Computed values

1. rhombohedral AlGa3Ni3 (R3m, rhombohedral): r²SCAN bulk modulus 148 GPa
2. monoclinic ordered Mg0.25Zn0.75Sb (P2_1, monoclinic), temperature: 600, bands: hse06, carriers: holes, doping: 19: AMSET without the carriers' screening of phonons (r2SCAN's bands fitted to HSE06's, with spin-orbit coupling) mobility of holes at 600 K by AMSET 159 cm²/(V s), mobility of holes at 600 K by AMSET along the second-best axis 137 cm²/(V s), share of polar phonons in the pure crystal's scattering of holes at 600 K 96 %, rate at which polar phonons scatter holes in the pure crystal at 600 K 32.1 per ps, mobility with 10¹⁹ holes per cm³ at 600 K by AMSET 136 cm²/(V s), conductivity with 10¹⁹ holes per cm³ at 600 K by AMSET 217 S/cm
3. MgGeSe3 (Pm): r2SCAN+rVV10 shear modulus 19 GPa, Young's modulus 48 GPa
4. tetragonal Cd2Hg2MgSe5 (I-4m2, tetragonal): r2SCAN+rVV10 magnetic moment 0.00 μB/atom
5. cubic F8HgMgNa4 (F-43m, cubic): r²SCAN density 3.99 g/cm³, energy above competing phases 73 meV/atom, cohesive energy 3.76 eV/atom
6. tetragonal F6NNbO (P4_2cm, tetragonal): r2SCAN+rVV10 density 3.02 g/cm³, energy above competing phases 15 meV/atom, cohesive energy 4.66 eV/atom
7. CsLiZn2Te3 (P42/mmc): r²SCAN electronic permittivity by r2SCAN 6.13
8. Sc3SiSe2 (C2/c): r²SCAN density 4.33 g/cm³, energy above competing phases -4 meV/atom, cohesive energy 5.18 eV/atom, states at Fermi level 0.32 per eV per atom
9. AgCdIn2 (P4/mmm): r²SCAN magnetic moment 0.00 μB/atom
10. Sc20Zr7N26 (R-3m): r²SCAN share of sunlight that a flat surface absorbs 52 %, transmittance of daylight through a film 200 nm thick 7 %, reflectance at 555 nm 9 %, contrast of the reflectance between polarisations at 555 nm 4 points
11. cubic STl (Fm-3m, cubic): r²SCAN formation energy -0.28 eV/atom [measured: STl (I4/mcm): formation enthalpy = -52.72 kJ/mol (298 K)]
12. NaSc5Ni4Bi4Te2 (P3m1), temperature: 300: Boltzmann equation in the hybrid HSE06 mean width of the phonons, as a share of their frequency, in HSE06 at 300 K 1.2 %, share of the lattice thermal conductivity that is tunnelling between modes at 300 K by the Boltzmann equation in HSE06 3.92 %
13. monoclinic Os5ScZr4 (C2/m, monoclinic): r²SCAN formation energy -0.62 eV/atom
14. LaGaN2 (P4/nmm): r²SCAN density 7.09 g/cm³, energy above competing phases 154 meV/atom, cohesive energy 5.04 eV/atom, states at Fermi level 0.07 per eV per atom
15. tetragonal As4CuLaTh2 (I-42d, tetragonal): r²SCAN volume 24.0 Å³/atom
16. GeS2 (I-42d): r²SCAN computed band gap 2.96 eV [measured: GeS2 (phase not stated): band gap = 3.4 eV]
17. tetragonal Ba8NaO24Sb7 (I-4m2, tetragonal): perturbation theory for the dielectric response (r2SCAN) electronic permittivity behind the polarons 6.02
18. GeSi2As3 (P63/mcm): r2SCAN+rVV10 bulk modulus 37 GPa
19. hexagonal Pa3RhSn3Tc2 (P-62m, hexagonal): r²SCAN Fermi velocity 2.58 10⁵ m/s
20. MgAl3GeN5 (P21): GGA-PBEsol least principal strain coefficient in a field along the polar axis -2.9 pC/N, largest coupling of a shear thickness vibration 7.3 %, largest transverse coefficient e31,f of a clamped film 1.09 C/m², largest harvesting figure e31,f²/ε 12.9 GPa
21. orthorhombic AgAlSe2 (P2_12_12_1, orthorhombic): r²SCAN shear modulus 17 GPa, Young's modulus 46 GPa
22. tetragonal TaW2 (P4/mmm, tetragonal): r²SCAN magnetic moment 0.00 μB/atom
23. trigonal AsBiGeO6 (P312, trigonal): r²SCAN mean energy of the longitudinal polar phonons 59 meV, electronic permittivity behind the polarons 4.67, static permittivity behind the polarons 25.7
24. cubic Cl8K6Mg (Fm-3m, cubic): r²SCAN magnetic moment 0.00 μB/atom
25. rhombohedral C5MoNb4 (R-3m, rhombohedral): r²SCAN formation energy -0.48 eV/atom
26. orthorhombic B2CaGaHO6 (Pna2_1, orthorhombic): HSE computed band gap 6.18 eV
27. rhombohedral Ca4GeTe5 (R-3m, rhombohedral): HSE computed band gap 2.14 eV
28. orthorhombic O5SrTi2 (Pmmn, orthorhombic): HSE computed least direct gap 4.86 eV
29. PbGa2Al3TaO11 (P63mc): HSE computed band gap 5.14 eV
30. trigonal As12Ga4K3MgMn12Na3Te4 (P-3m1, trigonal): r²SCAN density 4.42 g/cm³, cohesive energy 3.15 eV/atom, states at Fermi level 0.052 per eV per atom
31. trigonal GaI2SiY2 (0001) (P3m1, trigonal): r²SCAN surface energy 0.02 J/m2
32. rhombohedral AlB2GaO6 (R-3, rhombohedral), temperature: 300, grain: 20, mass of: Ga, mass: 27.0: Boltzmann equation in r2SCAN, with Ga's mass set to 27 mean lattice thermal conductivity in grains of 20 nm at 300 K by the Boltzmann equation in r2SCAN, with one element's mass changed 13.29 W/(m K)